DFT results

According to DFT-r2SCAN, Rb2PaW3O12 (space group R-3m) has a magnetic moment of 0.00 μB/atom. At the DFT-r2SCAN level, Hf4C2BiAs (space group P-6m2) shows a R(450 nm) of 43 %, a R(550 nm) of 57 %, a R(633 nm) of 57 % and a R(650 nm) of 57 %.